Simulation summary

KNa2PuI6 in R3
functional: hybrid DFT (HSE06)
calculated bandgap energy: 2.9 eV

Ca2IrCu3Ge4 in P-4m2
functional: DFT (r2SCAN)
bulk modulus K: 98 GPa

Ca2Cu3In in Fmmm
functional: DFT (r2SCAN)
ħω_p: 5.29 eV
rms band velocity at the Fermi level: 6.36 ×10⁵ m/s
ρλ: 12.1 ×10⁻¹⁶ Ω m²
smallest principal plasma frequency: 4.51 eV
max. plasma freq.: 5.69 eV
ρλ product along the best axis: 10.7 ×10⁻¹⁶ Ω m²

Zr2ZnAl in P4/mmm
functional: DFT (r2SCAN)
ε_2 at 0.5 eV excluding the intraband (Drude) term: 66
ε_2 at 0.75 eV excluding the intraband (Drude) term: 55
ε_2 at 1 eV excluding the intraband (Drude) term: 31
ε_2 at 1.25 eV excluding the intraband (Drude) term: 22
ε_2 at 1.5 eV excluding the intraband (Drude) term: 19
ε_2 at 2 eV excluding the intraband (Drude) term: 16